First-principles data

With r2SCAN meta-GGA, we obtain for an O atom (bonded to 2 In and 2 Zn; 3.10 Å from the defect) at an O vacancy holding one H (charge +1; as H on metal; the missing O was bonded to 2 In and 2 Zn; nearest metals Zn at 1.9 Å, In at 2.1 Å, In at 2.2 Å, Zn at 2.3 Å and Zn at 3.0 Å) in amorphous ternary oxide containing indium and zinc in a mole ratio of 1 to 1 (remark: not checked against measurements; a learned potential made the glass; without the cell's charged background, about 0.2 eV higher per unit of positive charge; with the core hole its sign may differ) a ΔE_B(O 1s, initial state) with respect to the pristine-film O average of -0.01 eV and a change in the atom's initial-state O 1s binding energy on introducing the defect of 0.06 eV.
With r2SCAN on r2SCAN+rVV10 geometries, we obtain for a C atom (in a molecule with no bond to the surface; bonded to 2 H and 2 C; one of 2 alike) of intact adsorbed trimethyl(pyrrolidino)silane on H/Ru(0001) (1 ML, fcc hollow) (surface coverage 0.99 nm⁻²) a net Bader charge of the carbon atom in the ground state of 0.04 e, a C Bader charge (core-hole state, incl. hole charge) of -1.08 e and an adsorbate Bader electron gain in the core-hole state (overstates charge transfer) of 0.25.
With DD-r2SCAN, we obtain for a titanium-for-boron substitution in cubic boron nitride (total magnetic moment 1 μB for q = 0 and 2 μB for q = -1) a charge-state transition level (0/-) referenced to the VBM of 5.74 eV and a charge-state transition level (0/-) under the CBM of 0.94 eV.
With ωB97M-V/SMD//B3LYP-D4, we obtain for the aqueous oxidation of the Ge-Si bond of GeH2(SiH3)-SiH3 (a cluster model of SiGe) by HO2⁻ (4 further explicit waters, etchant at 1 mol/L, multistep oxidation) (remark: this method missed its lab check) a ΔG_PC relative to isolated reactants (T = 25 °C) of -415.3 kJ mol⁻¹.
Calculations on a defect pair of a carbon-for-nitrogen substitution and a vacancy on the aluminum sublattice in wurtzite aluminium nitride [P63mc, No. 186] (total magnetic moment 1 μB for q = +3 and 0 μB for q = +2) with HISS (remark: it has rearranged away from the named sites; the same atoms are lower as another defect; an unsure charge correction; such values missed their lab check) yield a vertical PL energy, conduction band electron captured by the defect at q = +3 of 3.86 eV, a vertical photoionization energy for electron emission from charge state +2 of 6.19 eV, a vertical optical emission energy, defect to valence band, charge +2 before capture of 0.43 eV and an optical ionization energy (vertical) for hole detrapping from charge +3 of 2.76 eV.
With ωB97X-D3(BJ), we obtain for gaseous Ta(PH2)Br4 a dipole moment of 0.86 D.
With r2SCAN+rVV10, we obtain for a surface Ta atom (bonded to 10 Ta, and to 2 Si of the adsorbate; 0.1 Å below the adsorbate-free surface's top heavy atom) beside reacted Si2Cl6 (split into ClSi (on Ta), 5 × Cl (on Ta) and Si (on Ta)) on bare Ta(110) (coverage 0.81 per nm²) (remark: other products may be lower) a smallest bond length d(Ta–Ta) of 2.72 Å, a maximum Ta–Ta bond length of 3.46 Å, a distance from Ta to the nearest Si atom of the adsorbate of 2.44 Å and a longest surface–adsorbate Ta–Si bond of 2.49 Å.
With LC-ωPBE-D3(BJ)/SMD//B3LYP-D4, we obtain for SiH2(SiH3)-H + F⁻ + NH4⁺ (aq), Si-H bond cleavage (Si cluster) (with 3 extra water molecules treated explicitly, 1 mol L⁻¹ preassembled etchant, via an associative pathway) (remark: this method missed its lab check) a Gibbs free energy barrier at 25 °C (largest rise from the reactants or any preceding minimum) of 97.4 kJ mol⁻¹ and a log10(k_Eyring/s⁻¹) per bond at 25 °C with 1 mol/L pre-associated etchant of -4.3.
With rev-vdW-DF2, we obtain for the reaction BCl3* → BCl2* + Cl* on Rh(100) a r(B···Cl) of the scissile bond in the transition structure of 2.23 Å, a modulus of the imaginary harmonic frequency of the transition structure on a rigid slab of 172 cm-1, a transition-state net Bader charge of the adsorbate of -0.33 e and a ZPE correction to E_a,fwd of -0.01 eV.
Calculations on a defect pair of a gallium-for-tin substitution and an antimony-for-tin substitution in rutile tin(IV) oxide [P42/mnm, No. 136] (lowest formation energy configuration for each q) with HSEsol (remark: the pair may not be bound; its two charges lie on unlike sites or axes; one charge would lose its carrier to a band; not checked against measurements) yield a charge-state transition level (2+/+) referenced to the VBM of -0.08 eV, a pressure derivative of the (+2/+1) level position above the valence-band maximum of -10 meV/GPa and a d(E_C − E_T)/dp, +2/+1 level of 64 meV/GPa.
With RPBE at r2SCAN's lattice, we obtain for a defect pair of a germanium-for-gallium substitution and a nitrogen-for-oxygen substitution in β-gallium sesquioxide (charge 0, at a 4-fold site of Ga and a 4-fold site of O, Cs symmetry, local vibrational mode: the only one, mainly a stretch of Ge-N) (remark: its lab check passed, but had no case like this) an ω_harm of 857 cm-1.
Calculations on the reaction ZrI3* + F* + HI(g) → ZrI4* + HF(g) at a top Zr atom (originally bonded to 6 F) on β-ZrF4(-111) surface (1.80 nm² supercell) with RPBE//r2SCAN+rVV10 (remark: not checked against measurements) yield a ΔE_uptake of the ligand of 0.89 eV.
Calculations on the aqueous cleavage of the Si-C bond of Si(OH)3-CH3 (a cluster model of a low-k organosilicate) by F⁻ (4 further explicit waters, etchant at 1 mol/L, associative path) with r2SCAN-D4/SMD//B3LYP-D4 (remark: this method missed its lab check; the change with temperature is unreliable) yield a lg(k/s⁻¹) per bond from Eyring theory at 80 °C and c(etchant) = 1 mol/L of -10.1.
Calculations on interstitial Ir in zinc-blende GaAs [F-43m] (charge -1, atom: As with 4 Ga at 2.41 to 2.79 Å and 1 Ir at 2.48 Å, 2.5 Å from the defect) with r2SCAN meta-GGA yield a net Bader charge on As in the ground state of -0.59 e and an As Bader charge variation ΔQ with respect to the perfect lattice of 0.08 e.
With ωB97M-V//r2SCAN+rVV10, we obtain for NH2 on F-passivated α-Al2O3(1-102) with 8.2 terminal and 8.2 bridging F per nm² (undissociated, 0.82 molecules/nm²) (remark: not checked against measurements; the surface is metastable, as it has a lower form; a bond of the surface opens) an adsorbate binding energy E_b (more negative = stronger binding) of -1.99 eV.
Calculations on Ga on Si's site next to interstitial Cu in α-quartz SiO2 [P3221] (charge +1, spin 1/2, about C1 symmetry, nucleus: Cu with 4 O at 1.85 to 2.37 Å, part of the defect and with the most spin) with PBEsol on HSE06 geometries (remark: transition-metal guests' couplings missed their lab check; the orbital term is left out, and may be large) yield a ⁶³Cu anisotropic hyperfine constant b (A∥ = a + 2b) of -213 MHz.